Computed values

| crystal | case | functional | remark | quadrupole coupling C_Q of ¹⁷O [MHz] |
|---|---|---|---|---|
| amorphous InGaZnO4 (a-InGaZnO4) | O atom (bonded to 2 Ga; to 1 In, 1 Ga and 1 Zn without the defect; 2.74 Å from the defect) at an O vacancy (charge +2; the missing O was bonded to 1 In and 2 Ga; nearest metals In at 2.1 Å, Ga at 2.6 Å, Ga at 2.7 Å, Ga at 2.8 Å and Zn at 3.0 Å) | HSE06 on r²SCAN geometries | such values missed their lab check; a learned potential made the glass; includes a lasting rearrangement of the glass | -6.43 |